Calculated properties

When the interface between a-Ti<sub>0.5</sub>Zr<sub>0.5</sub>O<sub>1.71</sub>N<sub>0.19</sub> and 4H-SiC is calculated with r²SCAN (remark: a learned potential made the glass), the volumetric mass density of the gate dielectric is 4.421 g cm⁻³ and the optical permittivity of the dielectric is 5.001.

We ran r2SCAN+rVV10 with HSE06 band edges on Ag(111) on a La<sub>2</sub>SiO<sub>5</sub>(−101) (X1 oxyorthosilicate type) substrate and found that its n-type barrier height is 2.93 eV.